Simulation summary

U2V2O11 (uranyl divanadate) [No. 14] was studied in DFT (r2SCAN), where its shear modulus equals 21 GPa and its Young's modulus equals 55 GPa.